First-principles data

With MACE-MPA-0 (machine-learned potential), we obtain for NiGaGe (P4/nmm) a shear modulus (Hill average) of 39.30 GPa, a Young's modulus (Hill average) of 103.7 GPa, an elastic constant C11 of 149.7 GPa, an elastic constant C12 of 48.63 GPa, an elastic constant C13 of 71.27 GPa and an elastic constant C33 of 196.5 GPa.
Calculations on cubic Mg3NF3 (No. 221) with PET-OMAD-S (machine-learned potential) yield a shear modulus (Hill average) of 85.74 GPa, a Young's modulus (Hill average) of 205.3 GPa, an elastic constant C11 of 226.5 GPa, an elastic constant C12 of 56.28 GPa, an elastic constant C44 of 86.18 GPa and a Poisson's ratio (Hill average) of 0.197.
With vdW-DF, we obtain for Mg2PH (R-3m) a shear modulus (Hill average) of 24.77 GPa, a Young's modulus (Hill average) of 62.49 GPa, an elastic constant C11 of 92.21 GPa, an elastic constant C12 of 16.27 GPa and an elastic constant C13 of 20.27 GPa.
With PET-OMat-S (machine-learned potential), we obtain for tetragonal ordered In0.375Ga0.625Sb (No. 119) a shear modulus (Hill average) of 22.31 GPa, a Young's modulus (Hill average) of 56.40 GPa, a highest zone-centre vibration of the computed cell of 195.4 cm⁻¹, an energy of mixing from InSb and GaSb in the F-43m structure of 15.73 meV/atom, a Poisson's ratio (Hill average) of 0.264 and a Vickers hardness (empirical estimate) of 3.369 GPa.
Calculations on Ti2CuAl (Pmmm) with EAM (force field) (remark: doubtful: it relaxed to a cell whose proportions differ from the given one's by over 8%) yield a shear modulus (Hill average) of 33.42 GPa, a Young's modulus (Hill average) of 90.37 GPa, a Poisson's ratio (Hill average) of 0.352, a longitudinal speed of sound in a polycrystal of 5.511 km/s, a transverse speed of sound in a polycrystal of 2.634 km/s and an elastic Debye temperature of 349.6 K.
With DFT-PBEsol, we obtain for chalcopyrite MgSiP2 (No. 122) a shear modulus (Hill average) of 31.98 GPa, a Young's modulus (Hill average) of 84.10 GPa, an elastic constant C11 of 123.8 GPa, an elastic constant C12 of 54.71 GPa, an elastic constant C13 of 65.43 GPa and an elastic constant C33 of 78.34 GPa.
With PET-OMat-S+D3(BJ) (machine-learned potential), we obtain for cubic MgLu2O4 (No. 227) a shear modulus (Hill average) of 61.92 GPa, a Young's modulus (Hill average) of 160.9 GPa, an elastic constant C11 of 197.7 GPa, an elastic constant C12 of 101.2 GPa, an elastic constant C44 of 73.14 GPa and a Poisson's ratio (Hill average) of 0.299.
With PET-MAD-S 1.6 (machine-learned potential), we obtain for orthorhombic ordered Sn0.2Si0.8C (No. 44) a shear modulus (Hill average) of 156.1 GPa, a Young's modulus (Hill average) of 369.2 GPa, a highest zone-centre vibration of the computed cell of 868.1 cm⁻¹, a Poisson's ratio (Hill average) of 0.182, a Vickers hardness (empirical estimate) of 23.58 GPa and a longitudinal speed of sound in a polycrystal of 9.726 km/s.